LaScSb (I4/mmm), element: F | r2SCAN+rVV10 | average binding energy of interstitial F: 5.76 eV atom⁻¹ | volume expansion upon F insertion: 4.8 % | number of F atoms inserted per formula unit: 1 | energy of the F-filled structure relative to competing phases: 38 meV per atom | average binding energy of inserted F: 5.76 eV
Ca2Bi (I4/mmm), element: F | r2SCAN meta-GGA | average binding energy of interstitial F: 6.21 eV atom⁻¹ | volume expansion upon F insertion: 6.1 % | energy of the F-filled structure relative to competing phases: -12 meV per atom | average binding energy of inserted F: 6.21 eV | absolute value of the volume change per inserted fluorine atom: 6.1 Å³
Pm3Ac2S4 (P-3m1), element: F | r2SCAN+rVV10 (remark: 4f levels left out) | average binding energy of interstitial F: 5.87 eV atom⁻¹ | volume expansion upon F insertion: 1.2 % | energy of the F-filled structure relative to competing phases: 87 meV per atom | average binding energy of inserted F: 5.87 eV | absolute value of the volume change per inserted fluorine atom: 1.4 Å³
Ba4Fe4O11 (Cmmm), element: F | r2SCAN+U | average binding energy of interstitial F: 3.03 eV atom⁻¹ | volume expansion upon F insertion: 0.0 % | energy of the F-filled structure relative to competing phases: 44 meV per atom | absolute value of the volume change per inserted fluorine atom: 0.1 Å³ | average binding energy of inserted F: 3.03 eV
Ca2Fe2O5 (Ima2), element: F | r2SCAN+U | average binding energy of interstitial F: 2.55 eV atom⁻¹ | volume expansion upon F insertion: 0.4 % | number of F atoms inserted per formula unit: 1 | energy of the F-filled structure relative to competing phases: 57 meV per atom | absolute value of the volume change per inserted fluorine atom: 0.5 Å³
AcScSb (I4/mmm), element: F | r2SCAN+rVV10 | average binding energy of interstitial F: 6.05 eV atom⁻¹ | volume expansion upon F insertion: 4.3 % | number of F atoms inserted per formula unit: 1 | energy of the F-filled structure relative to competing phases: 27 meV per atom | average binding energy of inserted F: 6.05 eV